CdHf5 (space group No. 123), +2% strain along the [100] axis, no transverse cell relaxation by DFT-PBEsol → mean density of states in a window of roughly ±0.2 eV centred on E_F 1.179 states/eV per atom, energy difference ΔE with respect to the unstrained lattice 4.501 meV per atom, σ_uniaxial (tensile > 0) 3.250 GPa
Ge3O8Pb (space group No. 65) by DFT (r2SCAN) → directional harmonic mean hole mass ⟨1/m_h*⟩⁻¹ 1.485 m_0, shear modulus (VRH average) 107.0 GPa, E_VRH 276.0 GPa, Poisson's ratio (Hill) 0.289, isotropic aggregate V_P 7.016 km s⁻¹
LuO2 (space group No. 12) by hybrid DFT (HSE06) → calculated energy band gap 5.93 eV
Au2MgZn (space group No. 123) by DFT (r2SCAN) → calculated energy band gap 0.00 eV